formula  theory  remark  result
I4/mmm TiH$_2$ (101) deposited on Pmc2$_1$ AlGaN$_2$ (010) [wurtzite (10-10)]  r2SCAN+rVV10  this method failed a lab check: work of separation  work of separation 2.31 J/m²
P4$_2$/mnm GeO$_2$ (100) deposited on I4/mmm Sr$_2$ZnN$_2$ (001)  r2SCAN+rVV10  -  work of separation 0.884 J/m²; shortest distance across 2.57 Å; interface dipole 3.37 eV
P6/mmm HfB2(0001) on P21/m Pt6Si5(001), fit 2  r2SCAN+rVV10  -  work of separation 4.84 J/m²; shortest distance across 2.66 Å; contact potential -0.318 eV
Cmcm HfGe$_2$ (001) deposited on Fm-3m SrO (100), lattice match 2  r2SCAN+rVV10  this method failed a lab check: work of separation  work of separation 1.28 J/m²